tetragonal Al2WZn (I4/mmm) / MS-PBEl / formation energy: -0.12 eV atom⁻¹